At the HSE06 + transition-state theory with r2SCAN prefactors level, fluorine interstitial (F_i) in amorphous In-Zn oxide with In:Zn = 1:1 (averaged over sites) (remark: a learned potential made the glass; not checked against measurements; a lower hop is often missed; one hop doesn't show how mobile it is; leaves out hops that are too fast for the theory, which lowers the mean) shows a log10 ν for the lowest-barrier F move to another site, ν in s⁻¹, q = -1, at 100 °C of -1.6, a log10 ν for the lowest-barrier F move to another site, ν in s⁻¹, q = -1, at 250 °C of 2.5 and a log10 ν for the lowest-barrier F move to another site, ν in s⁻¹, q = -1, at 400 °C of 4.7.

At the HSE06 + transition-state theory with r2SCAN prefactors level, hydrogen interstitial (H_i) in amorphous In-Ti oxide with In:Ti = 5:1 (averaged over sites) (remark: a learned potential made the glass; not checked against measurements; only 5 of 18 sites gave a value) shows a log10 of the hop rate (s⁻¹) for the lowest-barrier jump of metal-bound H to form a hydroxyl, charge state -1, 100 °C of 3.1, a log10 of the hop rate (s⁻¹) for the lowest-barrier jump of metal-bound H to form a hydroxyl, charge state -1, 250 °C of 6.0 and a log10 of the hop rate (s⁻¹) for the lowest-barrier jump of metal-bound H to form a hydroxyl, charge state -1, 400 °C of 7.7.